Simulation summary

HSE06 predicts that Ca on Al's site next to Si on Al's site in α-Al2O3 (space group R-3c) (charge -1, spin 1/2, about C1 symmetry, nucleus: O with 3 Al at 1.80 to 1.94 Å, 2.36 Å from the atom with the most spin) (remark: this charge is never the stable one) has a ¹⁷O HFC principal value A_ii (lowest in magnitude) of -93.2 MHz, a principal component of A(¹⁷O) with the second-largest magnitude of -93.3 MHz, a ¹⁷O A-tensor eigenvalue of largest magnitude of -129 MHz and a core-polarization contribution to the ¹⁷O isotropic hyperfine coupling constant of 7.93 MHz. HSE06 gives Mg on Ga's site next to Mg on Ga's site in β-Ga2O3 (space group C2/m) (charge +1, spin 3/2, on the Ga site with 6 O at a mean 2.00 Å and the Ga site with 6 O at a mean 2.00 Å, about C1 symmetry, nucleus: O with 2 Ga at 1.91 to 2.10 Å and 1 Mg at 2.14 Å, 3.15 Å from the atom with the most spin) a ¹⁷O HFC principal value A_ii (lowest in magnitude) of 25.4 MHz, a principal component of A(¹⁷O) with the second-largest magnitude of 26.0 MHz, a ¹⁷O A-tensor eigenvalue of largest magnitude of -104 MHz and a core-polarization contribution to the ¹⁷O isotropic hyperfine coupling constant of 36.8 MHz. HSE06 predicts that the Ti–O complex (Ti_Hf–O_i) in polar orthorhombic hafnium oxide (space group No. 29) (charge -1, spin 1/2, about C1 symmetry, nucleus: O with 1 Ti at 1.92 Å, 1 O at 2.02 Å and 2 Hf at 2.08 to 2.39 Å, part of the defect, 2.02 Å from the atom with the most spin) (remark: this charge is never the stable one; the electron may be partly the host's own) has a ¹⁷O HFC principal value A_ii (lowest in magnitude) of -18.4 MHz, a principal component of A(¹⁷O) with the second-largest magnitude of -19.5 MHz, a ¹⁷O A-tensor eigenvalue of largest magnitude of -206 MHz and a core-polarization contribution to the ¹⁷O isotropic hyperfine coupling constant of 54.4 MHz. HSE06 predicts that Pb on the Zr site (Pb_Zr) in monoclinic zirconia (space group No. 14) (charge +1, spin 1/2, about C1 symmetry, nucleus: O with 3 Zr at 2.12 to 2.17 Å and 1 O at 2.31 Å, 2.31 Å from the atom with the most spin) has a ¹⁷O HFC principal value A_ii (lowest in magnitude) of 7.29 MHz, a principal component of A(¹⁷O) with the second-largest magnitude of 8.33 MHz, a ¹⁷O A-tensor eigenvalue of largest magnitude of -181 MHz and a core-polarization contribution to the ¹⁷O isotropic hyperfine coupling constant of 54.0 MHz.